First-principles data

We ran GAM on Pb substituting for Bi (Pb_Bi) in BiInAu4Sb2 in I4/mmm (1 in every 4 substituted) and found that its DOS within ~0.4 eV of EF is 0.461 states/eV per atom. When the (001) surface of IrInO4 in P2/c (7.9 Å film) is calculated with HISS+SOC (remark: doubtful), the electron affinity χ is 6.0 eV. When a (110)-oriented surface of Al5Ni3Pt2 in P2/m (5.4 Å thin film) is calculated with HSE06, the calculated band gap Eg is 0.0 eV. We ran HSE06 on a slab model of the (110) surface of CuIrTi4 (t ≈ 8 Å, outermost Cu atoms replaced with Ag) and found that its DOS within ~0.2 eV of EF is 0.536 states/eV per atom, its spin polarisation in the vicinity of the Fermi level is 2.65 % and its maximum local spin moment is 1.315 Bohr magnetons.